Compound  Space group  Case  Method  Calculated band gap [eV]
NbAu  Cmme  -  MS-PBEl  0.00
Bi₃SbSe₂Te₄  Cm  -  rev-vdW-DF2  0.31
(0001)-oriented Mg₄Zn₃ surface  P6₃/m  11.5 Å thick film  HSE06 hybrid DFT  0.00
TaNbPd  P4/nmm  -  HSEsol+SOC  0.00
Hf₂WAl₃  R3̄m  -  HSE06 hybrid DFT  0.00
MgHfAs₂  -  slab model of the (112̄0) surface, ≈8-Å-thick layer with the outermost As substituted by Bi, indices in the ordered crystal's lattice basis  HSE06 hybrid DFT  0.00
(101̄0)-oriented Ti₂SnO₆ surface  P3̄1m  13.0 Å thick film  HISS+SOC  4.12
(1 0 0)-oriented Au₂Ag₃Zn₆ surface  C2/m  12.5 Å thick film  DFT-LDA  0.00
(0 0 1)-oriented Ba₂Au surface  Fd3̄m  9.9 Å thick film  DFT (PBEsol)  0.00
Ag₅Al₂  I4/mmm  -  HSEsol  0.00
MgTl₂Cl₄  C2/m  -  vdW-DF-C09  3.32
HfPt₄S₄Se₆  Cm  freestanding sheet, 2-layer slab  HSE06+D3(BJ)  1.18
(0 1 0)-oriented VRh₅ surface  Cmmm  16.9 Å thick film  r2SCAN+SOC  0.00
RbAgC2  P4/mmm  (110) surface, 18.9 Å film  MS-PBEl  2.76
(1 0 1)-oriented ZrCd surface  P4/nmm  8.7 Å thick film  v2-sregTM  0.00
Sc3Se2S  Immm  (001) surface, 17.1 Å film  HISS  0.00
(1 0 0)-oriented Sc₃Pt₂Al surface  Immm  5.3 Å thick film  vdW-DF3-opt1  0.00
KIrF6  R-3m  -  HISS  2.95
LaRu2B2  -  (010) film, about 9 Å thick, with Y for the outermost La  PBEsol+DMFT  0.00
strontium sulphide (SrS)  -  slab model of the (001) surface, thickness ~15 Å, Pb replacing the outermost Sr atoms  LAK  1.75
La₂ScAlO₆  R3̄  -  DSH  7.15
Rh₂Pt₃  I4/mmm  -  HISS  0.00
(1 0 0)-oriented MgCo₂B₂ surface  I4/mmm  6.9 Å thick film  HSE06 hybrid DFT  0.00
Ca₂MgS₃  Immm  -  r2SCAN+D3(BJ)  3.03